Computed values

compound	symmetry	theory	calculated energy band gap [eV]	experimental value
fluorite CdF2	Fm-3m	r²SCAN	3.77	band gap = 8.0 eV (cubic fluorite)